* Li2ZnGe (space group F-43m), Cu substituting for Zn, 1 in 8: PET-MAD-S 1.6 (machine-learned potential) energy of substitution -0.10 eV
* Ba2LaCu3O6 (space group P4/mmm, #123), rubidium replacing barium (Rb_Ba), substitution level 1/4: vdW-DF2 energy of substitution 3.58 eV
* Cu2CdSiSe4 (space group I-4), Bi substituting for Cd, 1 in 4: r2SCAN+D4 (remark: doubtful: it includes the strain energy of another functional's geometry) energy of substitution 2.79 eV
* ThCr2Si2 (space group I4/mmm, #139), hafnium replacing thorium (Hf_Th), substitution level 1/5: optB88-vdW (remark: doubtful: it includes the strain energy of another functional's geometry) energy of substitution 1.08 eV
* TiTaCN (space group R3m, #160), bismuth replacing titanium (Bi_Ti), substitution level 1/13: r2SCAN energy of substitution 8.94 eV
* low-temperature Mn4Al11, germanium replacing aluminum (Ge_Al) (site 3 of 6), substitution level 1/22: r2SCAN (remark: doubtful: it includes the strain energy of another functional's geometry) energy of substitution 0.53 eV
* HfTi3Si3Ge (space group Pm, #6), tantalum replacing titanium (Ta_Ti) (site 3 of 3), substitution level 1/12: PBE energy of substitution 0.66 eV
* Cd2SeTe (space group R3m, #160), iodine replacing selenium (I_Se), substitution level 1/7: PET-OMat-S (machine-learned potential) energy of substitution 0.33 eV
* Li5Al4 (space group P-3m1, #164), lead replacing aluminum (Pb_Al) (next to 4 Al and 10 Li), substitution level 1/16: PBE (remark: doubtful: it includes the strain energy of another functional's geometry) energy of substitution 0.43 eV
* rhombohedral lanthanum cobalt oxide, tin replacing cobalt (Sn_Co), substitution level 1/8: PBEsol energy of substitution -0.91 eV
* Si7Ge (space group P-43m, #215), tin replacing germanium (Sn_Ge), substitution level 1/4: TPSS (remark: doubtful: it includes the strain energy of another functional's geometry) energy of substitution 0.58 eV
* B6P5As (space group Cm, #8), carbon replacing phosphorus (C_P) (site 4 of 5), substitution level 1/15: r2SCAN (remark: doubtful) energy of substitution 2.46 eV
* TiSn2SSe5 (space group Cm, #8), antimony replacing tin (Sb_Sn) (next to 1 S and 5 Se), substitution level 1/6: PBE+D3(BJ) energy of substitution 0.38 eV
* SnSi4Ge5 (space group I-4m2, #119), gallium replacing silicon (Ga_Si) (site 1 of 2), substitution level 1/12: PBE energy of substitution -0.03 eV
* BiSbSeTe2 (space group Cm, #8), iodine replacing selenium (I_Se) (3-fold site), substitution level 1/6: MACE-MPA-0+D3(BJ) (machine-learned potential) energy of substitution -0.33 eV
* Ti2AlN MAX phase, zinc replacing aluminum (Zn_Al), substitution level 1/8: PBEsol energy of substitution 0.59 eV
* YScIn2N4 (space group R-3m, #166), hafnium replacing scandium (Hf_Sc), substitution level 1/4: r2SCAN (remark: doubtful) energy of substitution 1.32 eV
* BN (boron nitride) (space group P-6m2, #187), silicon replacing nitrogen (Si_N) (site 2 of 2), substitution level 1/18: LDA (remark: doubtful: it includes the strain energy of another functional's geometry) energy of substitution 9.03 eV
* Cd3S2Se (space group P3m1, #156), gallium replacing cadmium (Ga_Cd) (site 5 of 6), substitution level 1/18: LDA (remark: doubtful: it includes the strain energy of another functional's geometry) energy of substitution 0.68 eV
* anatase-type ZrO2 (space group I41/amd), Hf substituting for Zr, 1 in 18: r2SCAN (remark: doubtful) energy of substitution -0.20 eV
* NbW2Mo2C5 (space group P3m1), Fe substituting for W (site 2 of 2), 1 in 8: r2SCAN energy of substitution 2.14 eV
* LiNbO3-type lithium metatantalate, magnesium replacing lithium (Mg_Li), substitution level 1/8: rSCAN (remark: doubtful: it includes the strain energy of another functional's geometry) energy of substitution 0.46 eV
* rutile hafnium dioxide (space group P42/mnm, #136), nitrogen replacing oxygen (N_O), substitution level 1/16: r2SCAN (remark: doubtful: it includes the strain energy of another functional's geometry) energy of substitution 5.43 eV
* MgZnGe2O6 (space group R3), Li substituting for Mg, 1 in 4: SevenNet-l3i5 (machine-learned potential) energy of substitution 2.72 eV